Calculated properties

| Crystal | Case | Method | Remark | Segregation energy from a substitutional site in bulk Mo (negative if bound) [eV] |
|---|---|---|---|---|
| Ni at the Σ9 symmetric tilt boundary with GB plane (114) and tilt axis [1-10] in bcc Mo | most stable interstitial site, solute coverage of 1 atom per 0.84 nm² | DFT-r2SCAN | this method missed its lab check | -0.99 |